Calculated properties

Mg2In2Se5 (P-3m1), Pr on In's site
functional: r2SCAN+rVV10 with HSE06 band edges
number of unpaired spins in the +1 charge state (4f electrons not counted): 1
number of unpaired spins in the 0 charge state (4f electrons not counted): 0.00

PrHo$_3$S$_6$ (#11), V$_\text{Ho}$ center, on the 2e position, fractional coordinates 0.44, 0.25, 0.33
functional: r2SCAN with HSE06 band edges
remark: further charges may be stable
number of unpaired spins in the +2 charge state (4f electrons not counted): 1
number of unpaired spins in the +1 charge state (4f electrons not counted): 0.00
number of unpaired spins in the -1 charge state (4f electrons not counted): 0.00
number of unpaired spins in the -3 charge state (4f electrons not counted): 0.00

Na$_5$Nd$_4$Si$_4$O$_{16}$F (#82), V$_\text{Nd}$ center
functional: r2SCAN with HSE06 band edges
remark: further charges may be stable
number of unpaired spins in the 0 charge state (4f electrons not counted): 1
number of unpaired spins in the -1 charge state (4f electrons not counted): 0.00
number of unpaired spins in the -2 charge state (4f electrons not counted): 1
number of unpaired spins in the -3 charge state (4f electrons not counted): 0.00

Tm$_3$B$_5$O$_{12}$ (#53), Mg$_\text{Tm}$ center, 8i Wyckoff site with reduced coordinates (0.14, -0.0, 0.31)
functional: r2SCAN with HSE06 band edges
remark: further charges may be stable
number of unpaired spins in the 0 charge state (4f electrons not counted): 1
number of unpaired spins in the -1 charge state (4f electrons not counted): 0.00